crystal; system; functional; Hirshfeld charge on the Ru in the first reactant [e]
gas-phase oxidative addition Ru(PhEt) + PH3 → RuH(PhEt)(PH2); PhEt: ethylbenzene; ωB97X-V; 0.20
gas-phase oxidative addition of HF to Ru(C₆H₆) to form RuH(C₆H₆)F; -; ωB97X-V; 0.20